First-principles data

We ran r²SCAN+rVV10 on the reaction GeH3SiH3(g) + H* → SiH3* + GeH4(g) (exchange with a surface group; the molecule's Si atom gives one of its own H atoms to the leaving group, and takes the surface's) at a surface Ge atom on H-covered Ge(001)-2×1 (2.56 nm² cell) and found that its length of the new Si-Ge bond in the product is 2.37 Å and its length of the new Si-H bond in the product is 1.49 Å.